Calculated properties

Within PET-OMat-S (machine-learned potential), Sc$_{5}$In$_{2}$N$_{7}$ (scandium indium nitride) (#12) (C2/m site ordering, fraction of unlike pairs = 33%) is found to have an energy relative to the C2/m order with 38% unlike pairs of 2.171 meV/atom.